* Rh(CH3)(CO)2 adsorbed on Rh(100): r²SCAN+rVV10//rev-vdW-DF2 (remark: the same calculation in rev-vdW-DF2 missed its lab check) energy of formation from Rh(s), CH₄(g), H₂O(g) and H₂(g) 2.66 eV
* Al vacancy near the interface of a SiO₂ layer on the polar faces of Al₀.₂₅Ga₀.₇₅N, 3.9 Å into the Al0.25Ga0.75N from interface 2, the N face, (000-1), of Al0.25Ga0.75N against SiO2, at a site bonded to 4 N, Fermi level at the VBM of Al0.25Ga0.75N, against fcc Al: DFT-HSE06 (remark: one site in one model; not converged with the cell's size; a hybrid's energy for a metal is a doubtful reference; not checked against measurements) formation energy of the -2 charge state 12.91 eV